First-principles data

According to harmonic transition-state theory on rev-vdW-DF2, the fragmentation of adsorbed Al(CH3)2 into Al(CH3) and CH3 adspecies on Al-terminated NiAl(100) (remark: this method missed its lab check on barriers) has a log10(kf/s⁻¹) at 200 °C of 11.9, a log10(kf/s⁻¹) at 300 °C of 12.0, a log10(kf/s⁻¹) at 400 °C of 12.1 and a log10(k_rev/s⁻¹) at 300 °C, per site at unit coverages of 4.0.
According to HSE06 ΔSCF on r2SCAN+rVV10 geometries, a surface As atom (bonded to 2 Ga and In, and to Cl of the adsorbate; 0.6 Å below the adsorbate-free surface's top heavy atom) beside reacted Cl2 (split into Cl (on In) and Cl (on As)) on clean In0.5Ga0.5As(110) surface (coverage 0.69 × 10¹⁴ cm⁻²) (remark: its lab check passed, but had no case like this; the alloy is an ordered stand-in; its calibration, in a metal, may not carry over; other products may be lower) has a binding energy Eb of the arsenic 3d5/2 level with respect to the vacuum level of the surface without adsorbates (calibrated to one measured line) of 46.79 eV.
According to LDA, phosphorus-substituted AlN in the layered hexagonal structure held planar, with 8.33% of anion sites occupied by P (Al48P4N44 supercell, zero stress) (remark: not checked against measurements) has an energy relative to the wurtzite phase of 320.6 meV per formula unit.
According to LAK on r2SCAN geometries, an O vacancy holding one H (charge 0; with one electron trapped on metals) in amorphous In-Ga-Zn oxide (In:Ga:Zn = 2:1:1) (remark: not checked against measurements; a learned potential made the glass; such forms are almost never the stable ones; some sites may ionize in a larger cell; some sites ionize in HSE06; some sites have a separate and much higher structure than the next lower charge's) has an average overall EPR linewidth (standard deviation) from In, Ga and H hyperfine interactions for 12 sites of 272.0 mT, a narrowest overall EPR linewidth (standard deviation) from In, Ga and H hyperfine interactions across 12 sites of 42.6 mT, a square root of the second central moment of the full In, Ga and H EPR hyperfine pattern, maximum over 12 sites of 787.5 mT and a site-to-site scatter (1σ, 12 sites) in the standard deviation of the entire EPR pattern arising from In, Ga and H hyperfine interactions of 221.4 mT.
At the r²SCAN level, a Ga atom (bonded to 4 O; 3.26 Å from the defect) at an O vacancy (charge +2; the missing O was bonded to 4 In; nearest metals In at 2.3 Å, In at 2.4 Å, In at 2.6 Å, In at 2.7 Å and Ga at 3.3 Å) in amorphous In-Ga-Zn oxide (In:Ga:Zn = 3:2:1) (remark: not checked against measurements; a learned potential made the glass; the structure isn't a minimum in HSE06; without the cell's charged background, about 0.2 eV higher per unit of positive charge; with the core hole its sign may differ) shows an initial-state ΔBE(Ga 1s) vs. the Ga mean in the defect-free film of 0.36 eV and an initial-state Ga 1s core-level shift (CLS) from the same atom's binding energy in the pristine structure of 0.02 eV.
At the ωB97X-D3(BJ) level, the transition state of the gas-phase ligand exchange Ti(N(CH3)2)3Cp + AlCl3 → Ti(N(CH3)2)3Cl + AlCpCl2 (singlet path) shows a magnitude of ν_imag of 63 cm-1 and a Hirshfeld charge of the first reactant fragment of 0.30 e.
At the optB88-vdW//rev-vdW-DF2 level, the reaction Ru(acac)2(CO)2* + O* → Ru(CH3C(O)CHC(CH2)O)(acac)(CO)2* + OH* on Ru(0001) precovered with 5.0 O per nm² (1.59 nm² cell, acac: acetylacetonate) (remark: the same calculation in rev-vdW-DF2 missed its lab check on clean surfaces' barriers) shows a reaction barrier referenced to the separately adsorbed reactants of 0.94 eV.
According to r2SCAN on HSE06 geometries, the Vac_{O}–Ga_{Hf} pair in hafnium zirconate (HfZrO4) [No. 7] (polar orthorhombic phase, Hf and Zr in alternate (001) planes, charge +2, spin 1/2, on the O site with 2 Hf and 1 Zr at a mean 2.11 Å, about C1 symmetry, nucleus: Zr with 7 O at 2.02 to 2.32 Å, 2.32 Å from the atom with the most spin) (remark: the isotropic part lacks core polarization; in a test radical the isotropic part was over 25% off the all-electron value) has a b(⁹¹Zr) (axial hf coupling, A∥ = a + 2b) of 0.50 MHz.
At the rev-vdW-DF2 level, the surface reaction CH2CHCO* + O* ⟶ CHCHCO* + OH* on the Ni(111) slab (remark: not checked against measurements) shows an energy of reaction with all species adsorbed separately of 0.06 eV.
According to r2SCAN with a full core hole, an O atom (neighbours Ga at 1.83 Å (which has 4 O), Zn at 1.98 Å (5 O), In at 2.14 Å (6 O), Zn at 2.35 Å (5 O)) in In-Ga-Zn oxide (amorphous, 5:1:6 metal atomic ratio) (defect-free quenched configuration #5, spectral broadening 1 eV, measured ZnO peak used as the energy calibration standard) (remark: not checked against measurements; a learned potential made the glass) has a peak absorption cross section at the oxygen K edge (1st peak out of 2) of 0.99 Mb and an O K-edge absorption cross section at the 2nd of 2 peaks of 1.17 Mb.
At the HISS level, oxygen interstitial (O_i) in amorphous In-Zn oxide with In:Zn = 2:1 (site hosting a peroxide (O–O) dimer at q = 0, O neighbours In at 2.21, 2.27, 2.27 Å and O neighbours In at 2.09, 2.36, 2.64 Å) (remark: a learned potential made the glass; not checked against measurements, and a related check on crystals missed; a single hole may be bound too weakly; one site in one model; includes a lasting rearrangement of the glass) shows a U_eff of -1.17 eV.
According to r2SCAN ΔSCF on r2SCAN+rVV10 geometries, a C atom (in CHO2; bonded to H and 2 O) of reacted HCOOH (split into CHO2 (on Zn) and H (on O)) on clean wz-ZnO(10-10) surface (coverage 0.75 × 10¹⁴ cm⁻²) (remark: not checked against measurements; other products may be lower; less sure, as electrons probably drifted into a level that the hole pulls down) has a ΔBE(C 1s) vs. C bonded to H and 2 O in HCOOH(g) of -2.18 eV and a screening contribution to the C 1s CLS with respect to C bonded to H and 2 O in HCOOH(g) of -2.23 eV.
According to r²SCAN, Sb-site O in the core of the 30° Sb-core Shockley partial in gallium(III) antimonide (GaSb) [No. 216] (Burgers vector 1/6⟨112⟩, line along ⟨110⟩, glide plane (111), core structure: glide set, with its core atoms paired along the line, one defect per 17.3 Å of line) has a shortest interatomic distance to O at the core in charge state -1 of 1.97 angstrom, a Löwdin charge on O at the dislocation core in charge state -1 of -0.68 e, a distance of the lowest-energy site from the dislocation core centre, charge state -1 of 1.3 angstrom and a percentage excess in Voronoi volume, in the pristine core, at its preferred site in charge state -1 of 8.0 %.
At the transition-state theory with Eckart tunneling on ωB97M-V//ωB97X-D3(BJ) level, the addition channel of the gas-phase RuOF4 + N2H4 reaction leading to Ru(NH2NH)(OH)F4 (remark: not checked against measurements; needs a change of spin, so may be far slower; another path, which needs no crossing of spins, may set the rate; overstated, as the saddle lies below the reactants; may be far slower at low pressure) shows a base-10 logarithm of the probability of reaction per collision on the triplet surface at 100 °C in the high-pressure limit of -2.8, a base-10 logarithm of the probability of reaction per collision on the triplet surface at 200 °C in the high-pressure limit of -2.9, a base-10 logarithm of the probability of reaction per collision on the triplet surface at 300 °C in the high-pressure limit of -2.9 and a base-10 logarithm of the probability of reaction per collision on the triplet surface at 400 °C in the high-pressure limit of -2.9.
According to rev-vdW-DF2, an ordered monolayer of the carboxylic acid C19H38O2 (R-COOH → RCOO* + ½ H2, R = octadecyl) on pristine (111) facet of Al (packing density 4.15 molecules/nm², 2 per supercell) (remark: not checked against measurements) has a work function Φ of the uncoated substrate of 4.25 eV.
According to r2SCAN with a full core hole, an O atom (of a hydroxyl; neighbours Ga at 1.88 Å (which has 5 O), Zn at 2.12 Å (4 O); H at 0.970 Å; 0.97 Å from the defect) at interstitial H (charge +1; as a hydroxyl; nearest metals Ga at 2.4 Å, Zn at 2.7 Å, Ga at 2.8 Å, Zn at 2.8 Å and Ga at 3.4 Å) in amorphous Ga-Zn oxide (Ga:Zn = 1:1) (1 eV broadening, energy scale calibrated to ZnO's measured peak) (remark: not checked against measurements; a learned potential made the glass) has a peak absorption cross section at the oxygen K edge (1st peak out of 2) of 1.59 Mb and an O K-edge absorption cross section at the 2nd of 2 peaks of 0.76 Mb.
At the HSE level, the F_{i}–Hf_{Si} pair in α-quartz silicon dioxide (total magnetization (μB): 0 for q = +1, 1 for q = 0, metastable minimum for q = +1) (remark: the same atoms are lower as another defect; such energies were too low in their lab check) shows a photon energy of vertical emission on electron capture at charge +1, if radiative of 2.84 eV and a vertical optical ionization energy, hole to the valence band, initial charge state +1 of 4.98 eV.
According to r²SCAN, Al-site Mo at the coincidence interface of RuAl(110) on O-terminated α-quartz SiO2(0001) (one impurity atom per 1.26 nm², near-coincidence match of 10:6 surface cells, in-plane rotation 0°, misfit accommodated by straining SiO2 1.1% and -1%) (remark: not checked against measurements; an idealized interface, with no sites tried inside the SiO2; the partner has distorted; may not be fully relaxed; the host has moments that may be an artifact; the interface was relaxed in a higher electronic state; the conductor would break within itself first; the fracture surfaces are metastable; the bare oxygen-rich face may have a lower form) has a surface segregation energy of a substitutional solute from bulk RuAl onto the RuAl fracture surface (< 0 when bound) of 0.51 eV.
At the RPBE level, O diffusion along the Σ11 (113)[1-10] symmetric tilt grain boundary in fcc Ag (remark: the same calculation in r2SCAN missed its lab check) shows an E_seg relative to the most stable bulk Ag site (negative = bound) of -0.40 eV.
According to HSE06 on r2SCAN geometries, an O atom (bonded to 2 In and 1 Ga; 3.30 Å from the defect) at interstitial H (charge +1; as a hydroxyl; nearest metals Ga at 2.4 Å, In at 2.6 Å, In at 2.7 Å, In at 3.0 Å and Ga at 3.1 Å) in amorphous In-Ga mixed oxide with a molar In-to-Ga ratio of 1:2 (remark: such values missed their lab check; a learned potential made the glass) has a NQCC C_Q for ¹⁷O of 5.66 MHz.
According to r²SCAN, InAlP2 (P-4m2) doped with germanium to 3.4×10²⁰ cm⁻³ (3.12% of the indium sites) (chemically ordered alloy, periodic neutral impurities, r2SCAN lattice of the undoped host, spin-orbit coupling neglected) (remark: not checked against measurements) has an EC at 0.21 of ΓZ minus E_CBM (undoped host) of 0.134 eV, a change upon doping in the energy offset from the CBM of the conduction valley at fractional position 0.21 on the path from Γ to Z of 0.042 eV, a height of the R conduction valley above the conduction band minimum, undoped host of 0.267 eV and a Δ(ER − E_CBM) of the conduction valley at R on doping of 0.072 eV.
According to r2SCAN+rVV10 + harmonic transition-state theory on rescaled r2SCAN geometries and vibrations, Br_{i} migration in cobalt monosilicide (CoSi) [No. 198] (via kick-out of Co by Br, p(HBr) = p(H2) = 1 bar, assuming the dilute limit and no compound formation) (remark: not checked against measurements; the small cell strains the interstitial, raising its energy; the small cell strains the saddle, raising its energy; one saddle of the network is mostly a move of host atoms, with an assumed prefactor; an unconverged hop may be higher) has a log₁₀ of the permeability Φ (atoms m⁻¹ s⁻¹) at 100 °C of -153.9, a log₁₀ of the permeability Φ (atoms m⁻¹ s⁻¹) at 400 °C of -78.0 and a log₁₀ of the permeability Φ (atoms m⁻¹ s⁻¹) at 800 °C of -42.8.
At the HSE06 on r2SCAN geometries level, the nearest metal to an H on metal at an O vacancy holding one H (charge -1; with two electrons trapped on metals) in amorphous In-Ga mixed oxide with a molar In-to-Ga ratio of 1:5 (remark: such values missed their lab check; a learned potential made the glass; some sites may ionize in a larger cell; some sites include a lasting rearrangement of the glass; most sites are probably less stable than at charge +1) shows a mean absolute ⁷¹Ga quadrupolar coupling constant C_Q over 22 sites where that atom is Ga of 21.8 MHz, a minimum absolute ⁷¹Ga quadrupolar coupling constant C_Q among 22 sites where that atom is Ga of 8.1 MHz, a ⁷¹Ga QCC magnitude (C_Q), max. of 22 sites where the metal is Ga of 38.9 MHz, a 1σ spread in the absolute ⁷¹Ga quadrupole coupling constant C_Q across 22 sites where the atom is Ga of 8.0 MHz, a site-averaged size of the nuclear quadrupole coupling constant C_Q of ⁷¹Ga over 11 sites with 3 O and 1 H neighbors of 22.3 MHz and a site-averaged size of the nuclear quadrupole coupling constant C_Q of ⁷¹Ga over 10 sites with 4 O and 1 H neighbors of 20.0 MHz.
According to ωB97M-V/SMD//B3LYP-D4, the wet chemical oxidation of the Si-Si bond in silicon (cluster model SiF3-SiH3) by aqueous HO2⁻ (stepwise oxidation mechanism, 3 additional explicit waters, etchant concentration 1 mol/L) (remark: this method missed its lab check) has a G_rel of the 1st TS (Si–O formation with 2-fold H transfer, 25 °C, separated reactants as reference) of 30.1 kJ/mol, a relative Gibbs energy of intermediate 1 (adduct, 25 °C, separated reactants = 0) of -65.2 kJ/mol, a Gibbs free energy change from the free reactants to the second transition state (formation of the Si–O bond and 3 hydrogen transfers) at 25 °C of 1.0 kJ/mol, a Gibbs free energy of the second intermediate (adduct) relative to the separated reactants at 25 °C of -36.7 kJ/mol and a Gibbs free energy of the third intermediate (adduct) relative to the separated reactants at 25 °C of -57.1 kJ/mol.
According to DD-PBE0 on HSE06 geometries, Y on Zr's site in monoclinic ZrO2 [P21/c] (charge +1, spin 1, about C1 symmetry, nucleus: O with 2 Zr at 2.17 to 2.20 Å and 1 Y at 2.37 Å, with the most spin) (remark: a lower, rearranged state exists) has an a_iso(¹⁷O) of -19.7 MHz, a ¹⁷O dipolar hyperfine coupling T (A∥ = a_iso + 2T) of -59.5 MHz, a CQ(¹⁷O) of -14.2 MHz and a spin density integrated over the atom's Voronoi cell of 0.800 electrons.
At the HSE level, interstitial Li in rhombohedral BaTiO3 [R3m] (with the pure elements as reservoirs) (remark: a lower state may be missing; not checked against measurements) shows a defect formation enthalpy with the Fermi energy at midgap of -0.53 eV, a most stable charge state with the Fermi level at midgap of 1 e and a formation energy (charge +1, Fermi level at VBM) of -2.61 eV.
At the r²SCAN level, an O atom (bonded to 1 In and 3 Zn; 2.82 Å from the defect) at an O vacancy holding one H (charge +1; as H on metal; the missing O was bonded to 2 In and 1 Zn; nearest metals Zn at 1.8 Å, In at 2.0 Å, In at 2.3 Å, In at 3.2 Å and Zn at 3.5 Å) in amorphous In-Zn mixed oxide with a molar In-to-Zn ratio of 1:2 (remark: not checked against measurements; a learned potential made the glass; without the cell's charged background, about 0.2 eV higher per unit of positive charge; with the core hole its sign may differ) shows an initial-state ΔBE(O 1s) vs. the O mean in the defect-free film of 0.06 eV and an initial-state O 1s core-level shift (CLS) from the same atom's binding energy in the pristine structure of 0.13 eV.
According to RPBE on r2SCAN+rVV10 geometries, one strontium atom on an unsupported InSe monolayer with one selenium vacancy on the upper side (remark: the same calculation in r2SCAN+rVV10 missed its lab check; a lower state that displaces an atom of the sheet isn't counted) has an adsorption energy at the most stable site, relative to the isolated atom (positive = bound) of 2.37 eV and an energy of the lowest-energy site referenced to the adatom on the pristine sheet of -1.46 eV.
According to r2SCAN+rVV10, a lone rhodium adatom on monolayer MoSe2 has a shortest interatomic distance to Se at the top of the lowest hopping barrier of 2.39 angstrom, a hTS of the easiest hop (zero at the clean surface's outermost atom) of 1.76 angstrom, a Bader charge in the transition state (TS) of the easiest hop of 0.11 e and an abs(ms) of the adatom from Hirshfeld partitioning, saddle point of the lowest-barrier hop of 0.78 μ_B.
According to PBE0-D3(BJ)/SMD//B3LYP-D4, the reaction of F⁻ in water that breaks the Si-O bond of Si(CH2CH2CF3)(CH3)2-OSiH3 (cluster model of a silylated oxide or low-k film) (extra explicit waters: 3, etchant: 1 M, mechanism: associative) (remark: this method missed its lab check; the change with temperature is unreliable) has a per-bond log10 TST rate (rate in s⁻¹) for 1 M etchant at T = 80 °C of -3.1.
At the transition-state theory with Eckart tunneling on ωB97M-V//ωB97X-D3(BJ) level, the protolytic elimination of HF from SiF4 + CH3C(O)OH to form SiF3OC(CH3)(O) in the gas phase (remark: this method missed its lab check on rates; part of the path wasn't followed, so the barrier may be higher) shows a decadic logarithm of the fraction of reactive collisions in the infinite-pressure limit at 100 °C of -10.0, a decadic logarithm of the fraction of reactive collisions in the infinite-pressure limit at 200 °C of -9.0, a decadic logarithm of the fraction of reactive collisions in the infinite-pressure limit at 300 °C of -8.3 and a decadic logarithm of the fraction of reactive collisions in the infinite-pressure limit at 400 °C of -7.7.
According to HSE06 ΔSCF on r2SCAN geometries, an O atom (neighbours Zn at 1.95 Å (which has 4 O), In at 2.11 Å (5 O), In at 2.15 Å (6 O), In at 2.20 Å (6 O); 2.27 Å from the defect) at an O vacancy with one H 3.9 Å away (charge +1; as H on metal; the missing O was bonded to 1 In and 3 Zn; the metals nearest to the vacant site are Zn at 2.0 Å, Zn at 2.1 Å, Zn at 2.4 Å, In at 2.5 Å and In at 3.0 Å) in amorphous In-Ga-Zn oxide (In:Ga:Zn = 3:1:1) (remark: not checked against measurements; a learned potential made the glass; without the cell's charged background, about 0.2 eV higher per unit of positive charge) has a ΔEB(O 1s) with respect to the pristine-film O average of 0.44 eV.